Computed values

[HSE06] RbCaSb, (100) surface slab, ~11 Å thick, outermost Ca replaced by Ba: calculated minimum direct band gap = 1.412 eV
[r²SCAN+rVV10] monoclinic Mo2V2Se7Te (space group Cm, #8): density of states within about 0.4 eV of the Fermi energy = 0.161 states/eV per atom, spin polarization near EF = 2.79 %, max. atomic spin moment ms = 1.210 Bohr magnetons
[r²SCAN+SOC] beta1-Cu3Al, substitutional silicon on the aluminum site (Si_Al), sublattice concentration 1/8 (remark: doubtful): ΔE_sub = 0.64 eV
[PBEsol] Ta5W3 (space group P4/mmm): mean atomic volume = 16.8 Å^3/atom